First-principles data

| Compound | Symmetry | Theory | Result |
|---|---|---|---|
| NiRh3Ga | Cmcm, No. 63 | DFT (r2SCAN) | mean spins with what they induce (Ni) 1.06 μB |
| YZrP2 | P4/mmm | DFT (r2SCAN) | mean Bader charge (Y) 1.77 e; mean Bader charge (Zr) 1.81 e; mean Bader charge (P) -1.79 e |